First-principles data

When Cu2HgSiTe2S2 (100) (C2, no. 5) is calculated with r²SCAN, the ionization potential is 4.82 eV. When MgCuAs (210) (Pnma, no. 62) is calculated with r²SCAN, the ionization potential is 4.42 eV. We ran r²SCAN on MnFeSc2O6 (10-10) (P31m, no. 157) and found that its ionization potential is 4.67 eV. When SnGeS3 (001) (Pnma, no. 62) is calculated with r2SCAN+rVV10, the ionization potential is 5.83 eV. We ran r2SCAN+rVV10 on Li2HgSnSe4 (010) (Pmn21, no. 31) and found that its ionization potential is 5.91 eV. When the (0001) surface of Bi6Sb4Se15 (P-3) is calculated with r2SCAN+rVV10, the ionization potential is 6.38 eV. When LiAlV2S6 (100) (C2, no. 5) is calculated with r2SCAN+rVV10, the ionization potential is 5.94 eV. We ran r²SCAN on LiGaS2 (110) (I-42d, no. 122) and found that its ionization potential is 6.33 eV. When PbGeAs2 (102) (I-42d, no. 122) is calculated with r2SCAN+rVV10, the ionization potential is 4.90 eV. When TlAgZn2O4 (10-14) (R-3m, no. 166) is calculated with r²SCAN, the ionization potential is 5.47 eV. When the (11-20) surface of KClF6 (R-3) is calculated with r²SCAN, the ionization potential is 8.34 eV. When α-AlAsO4 (01-12) is calculated with r2SCAN+rVV10, the ionization potential is 8.17 eV. When BiNi2MoO4NF2 (010) (Cm, no. 8) is calculated with r2SCAN+rVV10, the ionization potential is 6.86 eV. When the (100) surface of Cs4MnCl6 (P4/mnc) is calculated with r2SCAN+U+rVV10, the ionization potential is 5.56 eV. When Ti2TcO6 (001) (P2/m, no. 10) is calculated with r²SCAN, the ionization potential is 6.34 eV. When the (100) surface of MgZn3O4 (I4/mmm) is calculated with r²SCAN, the ionization potential is 4.94 eV.